At the HSE06 on r2SCAN geometries level, the recoil ejection of SiCl3 from the surface of Si(100)-(2×1), with one H on each dimer atom, then modified (added HCl: 3.4 per nm²) (kick along the outward normal to the group SiCl3 as a whole, which has 1 Si-Si bond to the surface and whose Si lies 1.19 Å below the highest atom, 1.18 nm² cell at 0 K) (remark: the same calculation in r2SCAN missed its lab check on differences between elements' cohesive energies) shows an energy required to fully detach neutral SiCl3 without re-optimisation of either fragment of 2.86 eV.